Ti-Tc-Rh-Sn compound TiTcRhSn (F-43m) | HSE06 | calculated band gap: 0.4 eV
C10H22O4SeSn2 (P-1) | HSE06 | calculated band gap: 5.0 eV
Mn2Ga4O9 (manganese gallium oxide) (C2/c) | r²SCAN+U | calculated band gap: 1.3 eV
SrZnSi2 (Cmcm) | r2SCAN | calculated band gap: 0.0 eV
MgAu2Sn (Cmcm) | HSE06 | calculated band gap: 0.0 eV
SrMg2S3 (P-3m1) | HSE06 | calculated band gap: 3.5 eV
AgCoSe2 (silver cobalt selenide) (P21/m) | HSE06 | calculated band gap: 0.5 eV
AmBiCl2O2 (P4mm) | HSE06 | calculated band gap: 2.5 eV
Zr-Pt-Sn compound Zr6PtSn2 (P-62m) | r2SCAN | calculated band gap: 0.0 eV
Na3Pu2TaN6 (C2/m) | r2SCAN | calculated band gap: 0.0 eV
GdBiSe3 (gadolinium bismuth selenide) (R3m) | r²SCAN+rVV10 | calculated band gap: 1.4 eV
HgU2I6 (mercury uranium iodide) (P-31m) | r²SCAN+rVV10 | calculated band gap: 1.1 eV
Cs2KMo3F12 (cesium potassium molybdenum fluoride) (R-3m) | r²SCAN+U | calculated band gap: 3.5 eV
Ba3ZnMo2O9 (C2) | r²SCAN+U | calculated band gap: 0.9 eV
Tl4Dy3ErS8 (thallium dysprosium erbium sulfide) (R-3m) | HSE06 (remark: 4f levels left out) | calculated band gap: 2.0 eV
Li3Ce2ScSe6 (lithium cerium scandium selenide) (C2/m) | HSE06 | calculated band gap: 2.4 eV
CuIn2SbO6 (R3) | HSE06 | calculated band gap: 0.5 eV
ZnBe2Te3 (Cc) | GW (G0W0 from r²SCAN) | calculated band gap: 3.2 eV
Pd-Cu-Ag compound Pd3Cu2Ag (P4/mmm) | r2SCAN | calculated band gap: 0.0 eV
GeS3Y (P21/c) | HSE06 | calculated band gap: 2.8 eV
Ba2BiV3O11 (P21/c) | HSE06 | calculated band gap: 4.4 eV
ordered PtSn0.5Ge0.5 (Pmmn) | r2SCAN | calculated band gap: 0.0 eV
Na2AgMgBr5 (sodium silver magnesium bromide) (Cmc21) | HSE06 | calculated band gap: 3.9 eV
Li4BeF6 (Cc) | r2SCAN | calculated band gap: 8.9 eV